{"compound": "hexagonal titanium", "space_group": "P6_3/mmc", "method": "RPBE on rescaled r²SCAN geometries", "remark": "not checked against measurements", "area-normalised bulk conductance in the ballistic limit ([10-10] direction, 300 K) [×10¹⁵ S/m²]": 0.601}
{"compound": "cubic purple gold", "space_group": "Fm-3m", "method": "RPBE on rescaled r²SCAN geometries", "remark": "not checked against measurements", "area-normalised bulk conductance in the ballistic limit ([011] direction, 300 K) [×10¹⁵ S/m²]": 0.698}